r2SCAN+rVV10 predicts that a surface Hf atom (bonded to 6 O, and to C of the adsorbate; 1.3 Å below the adsorbate-free surface's top heavy atom) beside intact adsorbed hexafluorobutadiene on clean monoclinic HfO2(-111) surface (surface coverage 0.76 nm⁻²) (remark: at best metastable, as a reacted form is lower) has a shortest bond length Hf-O of 2.05 Å, a longest bond length Hf-O of 2.24 Å and a bond length Hf-C (to the adsorbate) of 2.39 Å.